Computed values

When the (112̄0) surface of trigonal PdPtGe (P3m1) (4.1 Å thick layer) is calculated with v2-sregTM (remark: doubtful), the density of states N(E) averaged over approximately EF ± 0.2 eV is 0.614 states/eV per atom.
We ran r²SCAN+rVV10+SOC on a sheet of NbPo2H (R3m) (3 layers) (remark: doubtful) and found that its IP is 4.27 eV.
We ran SevenNet-l3i5 (machine-learned potential) on a neutral oxygen vacancy (V(O)) (site 2 of 3) in tetragonal BaLaTi₂O₆ (P4/mmm) (30-atom supercell, elemental reference states) and found that its defect formation enthalpy ΔHf is 5.28 eV.
We ran HISS on the (112̄0) surface of rhombohedral ordered Mg₀.₂Cd₀.₈Te (R3m) (9.2 Å thick layer) and found that its computed bandgap energy is 2.69 eV.
When the (110) surface of cubic cadmium polonide (F4̄3m) (14.2 Å thick layer) is calculated with r²SCAN+D3(BJ) (remark: doubtful: it includes the strain energy of another functional's geometry), the specific surface energy is 0.30 J m⁻².
When monoclinic Hf₂VTa₂C₅ (Cm) is calculated with DFT-r2SCAN, the computed bandgap energy is 0.00 eV.
When the (110) surface of TiNb3 (Fm-3m) (9.2 Å film) is calculated with DFT-PBEsol, the density of states N(E) averaged over approximately EF ± 0.2 eV is 1.569 states/eV per atom.
We ran r²SCAN+rVV10 on orthorhombic Mg₈AuAl₂ (Immm) and found that its density of states N(E) averaged over approximately EF ± 0.4 eV is 0.312 states/eV per atom.